DFT results

When C4Br4S3 (space group P-1) is calculated with r²SCAN+D3(BJ)-ATM, the volume is 23.1 Å³/atom. When NaPbRhH6 (space group F-43m, No. 216) is calculated with DFT-PBEsol, the electron effective mass m* is 0.46 m_e.